DFT results

ZB GaAs, carbon substituting for arsenic next to a gallium-on-arsenic antisite defect (C_As–Ga_As), charge 0, spin 1/2, about Cs symmetry, nucleus: As with 4 Ga at 2.46 to 2.48 Å, 3.79 Å from the atom with the most spin, mean of 2 alike | DFT-HSE06 (remark: probably depends on the cell's size; the isotropic part lacks core polarization; in a test radical the isotropic part was over 25% off the all-electron value) | ⁷⁵As A-tensor principal value closest to zero: 8.57 MHz | ⁷⁵As A-tensor principal value (second largest in magnitude): 10.9 MHz | largest-magnitude principal value of the ⁷⁵As hyperfine tensor: 42.8 MHz